With SCAN, we obtain for half-Heusler RuNbSb (110) (film thickness 10.9 Å) (remark: doubtful: it includes the strain energy of another functional's geometry) a surface energy per unit area of 2.12 J/m². Calculations on the (110) surface of YInN2 in P4/mmm (7.2 Å film) with DFT-LDA (remark: doubtful: it includes the strain energy of another functional's geometry) yield a surface energy per unit area of 1.11 J/m². With MACE-MPA-0+D3(BJ) (machine-learned potential), we obtain for HfGeO4 (100) in Cmmm (film thickness 12.9 Å) a surface energy per unit area of 1.00 J/m². Calculations on Ta3Hf (010) in Cmmm (film thickness 11.8 Å) with PET-MAD-S 1.6 (machine-learned potential) yield a surface energy per unit area of 2.16 J/m². With GGA-PBEsol, we obtain for the (11-20) surface of Cd2SSe in P3m1 (4.2 Å film) a surface energy per unit area of 0.30 J/m². With WC, we obtain for fcc Co (111) (film thickness 12.2 Å) (remark: doubtful: it includes the strain energy of another functional's geometry) a surface energy per unit area of 2.42 J/m². As measured, Co (Fm-3m) has a mean surface energy of 1.95 J/m² (solid-vapour, near melting point). With PW91, we obtain for the (110) surface of Mo in Im-3m (13.4 Å film) (remark: doubtful: it includes the strain energy of another functional's geometry) a surface energy per unit area of 2.88 J/m². When Mo (Im-3m) is measured, the mean surface energy is 1.96 J/m² (at melting point). With PET-MAD-S 1.6 (machine-learned potential), we obtain for ZrHf (10-10) in R-3m (film thickness 3.7 Å) a surface energy per unit area of 1.73 J/m².